Calculated properties

* Ge3Si3N8 (Pm), -1% uniaxial strain along [001]: PBEsol+D3(BJ) m_h* (harmonic average over directions) 1.159 m0
* Mg2Zn3O5 (Cm), +3% shear strain between [010] and [001]: PBEsol m_h* (harmonic average over directions) 0.760 m0, strain energy E_s 1.205 meV/atom, shear stress σ_s 1.086 GPa
* SrFe2HfO6 (R3), +3% biaxial strain parallel to (0001): PBE m_h* (harmonic average over directions) 2.998 m0, highest spin magnetic moment among all atomic sites 3.753 μB, strain energy E_s 18.28 meV/atom, average in-plane stress (σ_xx + σ_yy)/2 (tensile > 0) 8.044 GPa
* Na2TaNbO6 (C2/c): PBE m_h* (harmonic average over directions) 2.463 m0